DFT results

* CoCu (space group C2/m): DFT-LDA density of states within about 0.2 eV of the Fermi level 0.870 states/eV per atom, mean Fermi velocity 2.921 10⁵ m/s, spin polarisation near the Fermi level -59.79 %, largest spin moment on one atom 1.471 μB
* PtPd2 (space group I4/mmm), (001) surface, film 5.9 angstroms in thickness: DFT (PBE) density of states within about 0.2 eV of the Fermi level 2.267 states/eV per atom
* TiSi, (010) surface slab, roughly 10 angstroms thick: SCAN density of states within about 0.2 eV of the Fermi level 0.620 states/eV per atom
* CrWB2 (space group Amm2), (010) surface, 7.6 Å film: rVV10 (remark: doubtful) density of states within about 0.2 eV of the Fermi level 0.709 states/eV per atom
* Au3Mg2 (space group P-3m1), (0001) surface, film 5.6 angstroms in thickness: LDA (VWN) (remark: doubtful) density of states within about 0.2 eV of the Fermi level 0.343 states/eV per atom
* FeB-type HfSi (space group Pnma), (100) surface, film 13.8 angstroms in thickness: rVV10 density of states within about 0.2 eV of the Fermi level 0.532 states/eV per atom
* Sn2GeSi (space group Cm): rSCAN density of states within about 0.2 eV of the Fermi level 0.366 states/eV per atom
* ordered TiGe0.5Si1.5 (space group C2), (100) surface, film 6.4 angstroms in thickness: vdW-DF-C09 density of states within about 0.2 eV of the Fermi level 0.643 states/eV per atom